First-principles data

tetragonal CoMg₂O₇Si₂ [P4̄2₁m, no. 113]
functional: r2SCAN
maximum local spin moment: 2.670 μ_B

monoclinic CrNaO₂ [C2/m, no. 12], +3% uniaxial strain along [001]
functional: revPBE
maximum local spin moment: 2.334 μ_B